Q: What does optB88-vdW//rev-vdW-DF2 give for the reaction Hf(N(CH3)2)3Cp(NH)* → Hf(N(CH3)2)2Cp(NH)* + N(CH3)2* on Hf/N-terminated HfN(100) (remark: the same calculation in rev-vdW-DF2 missed its lab check)?
A: The activation barrier from the adsorbed reactant is 0.47 eV.

Q: What does r²SCAN+rVV10//rev-vdW-DF2 give for the reaction Al(CH3CH(CH2)CH3)* → Al* + CH3CH(CH2)CH3* on Al-terminated Ni2Al3(10-11) (remark: the same calculation in rev-vdW-DF2 missed its lab check)?
A: The activation barrier from the adsorbed reactant is 0.96 eV.

Task: estimate the rev-vdW-DF2 result for the BH(a) → B(a) + H(a) dissociation step on the Pt(111) facet (remark: this method missed its lab check).
Answer: activation barrier from the adsorbed reactant 0.56 eV

Q: What does optB88-vdW//rev-vdW-DF2 give for the surface reaction SiH$_2$I$_2$_ad → SiHI$_2$_ad + H_ad on Si-terminated TaSi$_2$(10$\bar{1}$2) in the presence of 6.5 coadsorbed I per nm² (periodic surface cell of 1.53 square nanometres) (remark: the same calculation in rev-vdW-DF2 missed its lab check on clean surfaces' barriers; the surface itself rearranges; an adsorbed state may be short-lived; it may split as it lands; the barrier may be far too high, as the path may not begin at the reactant's lowest pose; the search may have missed a lower arrangement of the layer; a lower path, on which other bonds change too, may exist)?
A: The activation barrier from the adsorbed reactant is 2.32 eV.

Task: estimate the rev-vdW-DF2 result for the conversion of the adsorbed copper complex Cu(dmap)2 into Cu(CH$_3$N(CH$_3$)CH$_2$C(CH$_3$)O)(dmap)* + H* on Al-terminated θ-CuAl$_2$(001) bearing 2.7 CH$_3$CH(CH$_2$)CH$_3$ per nm² (1.83 nm² cell, dmap: 1-dimethylamino-2-propoxide) (remark: this method missed its lab check on clean surfaces' barriers; the surface itself rearranges; the layer rearranges into a higher form than its reference, and a lower one may exist; the search may have missed a lower arrangement of the layer).
Answer: activation barrier from the adsorbed reactant 1.31 eV

Q: What does rev-vdW-DF2 give for the surface reaction Zn(C$_2$H$_5$)Cl_ads → ZnCl_ads + C$_2$H$_5$_ads over Ir(111) (remark: this method missed its lab check; a bond is so stretched that an adsorbate may be little more than its pieces)?
A: The activation barrier from the adsorbed reactant is 0.33 eV.

Task: estimate the rev-vdW-DF2 result for the decomposition of surface-bound CH$_2$CF$_2$ to surface-bound CHCF$_2$ and hydrogen adatom on Rh(100) (remark: this method missed its lab check).
Answer: activation barrier from the adsorbed reactant 0.49 eV and energy of the transition state relative to the gas-phase reactant -0.90 eV

Task: estimate the rev-vdW-DF2 result for AlH(CH$_3$)$_2$* → Al(CH$_3$)$_2$* + H* on the Al-terminated RuAl(100) surface with 2.5 acac/nm² preadsorbed (1.61 nm² cell, acac: acetylacetonate) (remark: this method missed its lab check on clean surfaces' barriers; the barrier may be too high, as the path starts above the reactants' lowest state; the layer rearranges into a higher form than its reference, and a lower one may exist).
Answer: activation barrier from the adsorbed reactant 1.61 eV, reverse activation barrier from the separately adsorbed products 1.59 eV and energy of the transition state relative to the gas-phase reactant 0.08 eV

Q: What does rev-vdW-DF2 give for the reaction Al(N(CH3)2)(dmap)* → Al(dmap)* + N(CH3)2* on Al-terminated NiAl(100) (dmap: 1-dimethylamino-2-propoxide) (remark: this method missed its lab check)?
A: The activation barrier from the adsorbed reactant is 0.75 eV.

Q: What does r²SCAN+rVV10//rev-vdW-DF2 give for the reaction MoHCp(CO)3* → MoH(cyclo[CCHCHCHCH])(CO)3* + H* on Mo(110) precovered with 1.7 (Cp) per nm² (periodic surface cell of 1.75 square nanometres) (remark: the same calculation in rev-vdW-DF2 missed its lab check on clean surfaces' barriers; an adsorbed state may be short-lived; it may split as it lands; the barrier may be too high, as the path starts above the reactants' lowest state)?
A: The activation barrier from the adsorbed reactant is 1.90 eV.

Q: What does RPBE//rev-vdW-DF2 give for Al(CH$_3$)$_2$Cl* dissociation to Al(CH$_3$)Cl* and CH$_3$* on Al–Sc-terminated Al$_3$Sc(111) with an adlayer of 16.4 Al atoms nm⁻² (periodic surface cell of 1.16 square nanometres) (remark: the surface itself rearranges; an adsorbed state may be short-lived; the saddle has no imaginary mode on a rigid slab)?
A: The activation barrier from the adsorbed reactant is 0.47 eV.

Task: estimate the rev-vdW-DF2 result for Ru(acac)3* → Ru(acac)2* + acac* on O-precovered Ru(0001) (5.0 O/nm²) (1.59 nm² cell, acac: acetylacetonate) (remark: this method missed its lab check on clean surfaces' barriers; the barrier may be far too high, as the path may not begin at the reactant's lowest pose; DFT didn't follow the whole path).
Answer: activation barrier from the adsorbed reactant 1.03 eV

Q: What does RPBE//rev-vdW-DF2 give for the elementary step MoNBr$_3$* → MoBr$_3$* + N* over Mo/N-terminated β-Mo$_2$N(001) (remark: the barrier may be far too high, as the path may not begin at the reactant's lowest pose; a reactant or product has no intact minimum; further bonds break past the saddle)?
A: The activation barrier from the adsorbed reactant is 1.60 eV.

Q: What does rev-vdW-DF2 give for the reaction SiI2CH2CHCH2* → CH2CHCH2* + SiI2* on Ni/Si-terminated NiSi(010) (axes b < a < c) (remark: this method missed its lab check; further bonds break past the saddle)?
A: The activation barrier from the adsorbed reactant is 1.42 eV.

Task: estimate the optB88-vdW//rev-vdW-DF2 result for the surface reaction CH$_3$N(C)CHCNC_ads → CH$_3$N(C)CHC_ads + CN_ads over Co(0001) (remark: the same calculation in rev-vdW-DF2 missed its lab check).
Answer: activation barrier from the adsorbed reactant 0.51 eV

Q: What does RPBE//rev-vdW-DF2 give for the reaction SiH2Cl2* → SiH2Cl* + Cl* on Si-terminated C54-TiSi2(111) precovered with 1.7 C6H6 per nm² (1.82 nm² cell) (remark: it may split as it lands; the saddle has no imaginary mode on a rigid slab; the reactant is unbound in this method, so this means little)?
A: The activation barrier from the adsorbed reactant is 0.22 eV.